Formula; System; Functional; Remark; Result
monoclinic ZrO2(010) between TiN(001) electrodes with 5.5 more O per nm²; "O atom (bonded to 1 Al at 1.85 Å and 3 Zr at 2.27 to 2.29 Å; bonded to the added Al; 4.4 Å into the monoclinic ZrO2(010) from the electrode's outer plane) at Al on Zr's site (3.4 Å into the monoclinic ZrO2(010) from the electrode's outer plane) in a stack"; r2SCAN ΔSCF; "atoms' shifts narrowly missed their lab check; one small model of the interface; includes a wider rearrangement of the stack; atoms move off their sites; the shift's zero is unsure by a few tenths of an eV"; O 1s core-level shift relative to the mean binding energy 3 to 5.5 Å from the metal in defect-free monoclinic ZrO2(010) 0.44 eV
InGaZnO4 in the amorphous phase; "O atom (neighbours Ga at 1.85 Å (which has 4 O), In at 2.15 Å (6 O), In at 2.37 Å (4 O), In at 2.44 Å (4 O); 3.06 Å from the defect) at an O vacancy (charge 0; the missing O was bonded to 2 In and 1 Zn; nearest metals In at 1.7 Å, In at 2.0 Å, Zn at 2.6 Å, Ga at 3.4 Å and Ga at 3.7 Å)"; LAK ΔSCF on r2SCAN geometries; "not checked against measurements; a learned potential made the glass"; ΔE_B(O 1s) with respect to the pristine-film O average -0.69 eV
amorphous HfO2 on amorphous InGaZn4O7; "O atom (bonded to 2 Ga at 1.87 to 1.94 Å and 2 Zn at 2.09 to 2.21 Å; 5.1 Å into the amorphous InGaZn4O7 from the interface) in a stack"; HSE06 ΔSCF; "atoms' shifts narrowly missed their lab check; one small model of the interface"; O 1s chemical shift from the average binding energy in the bulk-like region of the amorphous InGaZn4O7 1.18 eV
a-Al2O3/a-InGaZn4O7 stack; "O atom (bonded to 1 H at 0.98 Å and 2 Zn at 1.93 to 1.97 Å; bonded to the added H; 1.2 Å into the amorphous InGaZn4O7 from the interface) at Si on Zn's site with added H (charge +1; 2.6 Å into the amorphous InGaZn4O7 from the interface) in a stack"; HSE06 ΔSCF; "atoms' shifts narrowly missed their lab check; one small model of the interface; includes a wider rearrangement of the stack"; O 1s core-level shift relative to the same atom in the defect-free structure 1.76 eV
amorphous In-Ga-Zn oxide (In:Ga:Zn = 2:2:1); "O atom (neighbours Ga at 1.82 Å (which has 4 O), In at 2.11 Å (5 O), In at 2.27 Å (6 O); 2.36 Å from the defect) at interstitial H (charge -1; as H on metal; nearest metals In at 2.0 Å, Ga at 2.1 Å, In at 2.2 Å, Ga at 2.6 Å and Ga at 3.0 Å)"; r2SCAN ΔSCF; "not checked against measurements; a learned potential made the glass; usually not the lowest form at this charge; without the cell's charged background, about 0.2 eV higher per unit of positive charge"; ΔE_B(O 1s) with respect to the pristine-film O average -0.40 eV
am-SiO2 with a surface OH concentration of 4.1 per nm²; O atom (bonded to C and Ti, and to Si of the surface) of intact adsorbed Ti(OMe)4, surface coverage 0.69 nm⁻²; PBEsol ΔSCF on r2SCAN+rVV10 geometries; "not checked against measurements; one small patch, and a learned potential made the glass; the surface is metastable, as it has a lower form"; core-level O 1s binding-energy shift (relative to O bonded to C and Ti in gaseous Ti(OMe)4) 1.50 eV
amorphous In-Ga-Zn oxide (In:Ga:Zn = 1:3:6); O atom (neighbours Ga at 1.83 Å (which has 4 O), Zn at 1.89 Å (4 O), Zn at 1.95 Å (4 O)), defect-free, quenched sample 2; r2SCAN ΔSCF; "not checked against measurements; a learned potential made the glass"; ΔE_B(O 1s) with respect to the pristine-film O average -0.20 eV
HfO2/SiO2 on Si(001) (model 2); mean line of the regular O atoms inside the amorphous HfO2 in a stack; HSE06 ΔSCF; "one small model of the interface; includes this model's interface dipole"; O 1s XPS chemical shift referenced to the mean line in the interior of the amorphous SiO2 above the channel -1.71 eV
SiO2 on Si(001) (model 2); "O atom (bonded to 2 Si at 1.66 to 1.69 Å with an angle of 137°; 1.7 Å from the defect's centre; 1.3 Å into the Si from the interface) at a Si dangling bond (backed by two O and one Si) (charge +1; at the interface) in a stack"; r2SCAN ΔSCF on HSE06 geometries; "atoms' shifts narrowly missed their lab check; one small model of the interface; the defect has rebonded away from its first site"; O 1s core-level shift relative to the same atom in the defect-free structure 0.56 eV
monoclinic HfO2(010) between TiN(001) electrodes; "O atom (bonded to 3 Hf at 2.01 to 2.25 Å; 2.8 Å from the defect's centre; 3.0 Å into the monoclinic HfO2(010) from the electrode's outer plane) at a Ti vacancy (in the electrode's outer plane) in a stack"; PBEsol ΔSCF on r2SCAN geometries; "atoms' shifts narrowly missed their lab check; one small model of the interface; the stack has a lower, rebuilt form"; "O 1s core-level shift relative to the same atom in the defect-free structure -0.08 eV; initial-state contribution to the O 1s core-level shift relative to the same atom without the defect -0.38 eV; final-state component of the O 1s CLS vs. the same atom in the defect-free cell 0.30 eV"
a-ZrO2/a-SiO2 stack; "O atom (bonded to 1 Si at 1.62 Å and 2 Zr at 2.18 to 2.23 Å; 0.6 Å into the amorphous SiO2 from the interface) in a stack"; r2SCAN ΔSCF on HSE06 geometries; "atoms' shifts narrowly missed their lab check; one small model of the interface; includes this model's interface dipole"; O 1s chemical shift from the average binding energy in the bulk-like region of the amorphous ZrO2 0.88 eV
amorphous In-Ga-Zn oxide (In:Ga:Zn = 2:1:2); "O atom (neighbours Ga at 1.80 Å (which has 4 O), In at 2.11 Å (5 O), In at 2.17 Å (5 O); 1.6 Å from the defect) at an O vacancy (charge +2; the missing O was bonded to 2 In, 1 Ga and 1 Zn; nearest metals Zn at 2.0 Å, Ga at 2.4 Å, In at 2.4 Å, In at 2.4 Å and Zn at 3.2 Å)"; LAK ΔSCF on r2SCAN geometries; "not checked against measurements; a learned potential made the glass; includes a lasting rearrangement of the glass; without the cell's charged background, about 0.2 eV higher per unit of positive charge"; ΔE_B(O 1s) with respect to the pristine-film O average 0.82 eV